{"compound": "antiperovskite Ba3SnO", "space_group": "Pm-3m", "system": "Ge substituting for Sn, 1 in 7", "method": "r2SCAN meta-GGA", "lattice constant a [Å]": 5.456, "mean distance from the doped site to its 12 nearest neighbours [Å]": 3.827, "change in volume per atom [%]": -0.684}
{"compound": "Nb2W", "space_group": "I4/mmm", "system": "(001) surface, 19.4 Å film", "method": "HSE06 hybrid DFT", "work function [eV]": 3.89}